r2SCAN meta-GGA run on Al1 Ge3 La2 Pd4 (space group P-4m2, tetragonal) finished: absorption of a small sphere in water (400 to 700 nm) = 25 μm²/μm³, absorption of a small sphere in water (700 to 1350 nm) = 7.0 μm²/μm³
r2SCAN meta-GGA run on Ga1 Ge1 Pt2 Y1 (space group P4/nmm, tetragonal) finished: field gradient Vzz (Ge) = -3.12 ×10²¹ V/m², field gradient's asymmetry (Ge) = 0.00, quadrupole coupling size (Ge) = 14.8 MHz, highest NQR line (Ge) = 2.46 MHz
r²SCAN+rVV10 run on C28H26Cl6N4Pt (space group P-1, triclinic) finished: electron mass (at 23° from b) = 17 m_e, electron mass (at 9° from c) = 32 m_e
r2SCAN meta-GGA run on Ca1 Ga2 Si2 (space group P-3m1, trigonal) finished: states at the Fermi level = 0.15 per eV per atom